Crystal & Symmetry & Functional & Result \\
\hline
GeSbTe3 & R3m & optB86b-vdW & volume per atom 30 Å³/atom \\
Sm3Er3Tl2 & Im-3m & r²SCAN & density ρ 9.86 g cm⁻³; energy relative to competing phases 52 meV atom⁻¹; electronic DOS g(EF) 0.60 per eV per atom \\
Sr2Pd2Cd & Immm & isotropic Eliashberg theory in PBEsol & Tc (isotropic Migdal–Eliashberg) 0.0 K \\
Zn(IO3)2 & P21 & r2SCAN, for one domain at 0 K & magnitude of d33 along [001] 0.0 pC/N \\
CsLuCdTe3 & Cmcm & r²SCAN & clamped-ion dielectric permittivity ε(∞) 5.91; wavenumber of the softest optical phonon 30 cm⁻¹; top of the phonon spectrum at Γ with the LO–TO correction applied 175 cm⁻¹; ν(Cs) with the other atoms fixed 48 cm⁻¹ \\
LaRh4Be6 & P-6m2 & r²SCAN & formation energy -0.3 eV per atom \\
LuSbO4 & P2/c & r²SCAN & density ρ 8.03 g cm⁻³; energy relative to competing phases 18 meV atom⁻¹; atomization energy per atom 5.62 eV per atom \\
Sc2OCl2 & P-3m1 & r2SCAN+rVV10 & volume per atom 17 Å³/atom \\
MgTi2O2(AsO4)2 & P21/c & HSE & calculated minimum direct band gap 5.19 eV \\
BiOI & Pnma & r2SCAN, of the electrons alone & birefringence magnitude 0.184; optical index n 2.652 \\
BaCa2PN & Cc & HSE & calculated E_gap 1.9 eV \\
Ca2PdGe3 & P6/mmm & r²SCAN & transparency bandwidth above the lowest plasmon energy 0.01 eV; hyperbolic bandwidth 0.00 eV; C* value in CIELAB colour space 7; L* colour parameter 72; CIELAB a* -5; b* -4 \\